r²SCAN on PBEsol geometries predicts that randomly distributed substitutional Co on Si sites in cubic cobalt monosilicide (P2₁3) (6.2 per 100 lattice sites, or 12% of the Si sites, begun with parallel moments) (remark: this functional tends to overestimate metals' moments) has a mean absolute local magnetic moment of 0.37 μB and a highest absolute value of the atom-resolved magnetic moments m_i of 2.00 μB.

r²SCAN on PBEsol geometries gives randomly distributed substitutional Si on Co sites in hexagonal cobalt (P6₃/mmc) (12.0 per 100 lattice sites, begun with parallel moments) (remark: this functional tends to overestimate metals' moments) a mean absolute local magnetic moment of 1.44 μB and a highest absolute value of the atom-resolved magnetic moments m_i of 1.83 μB.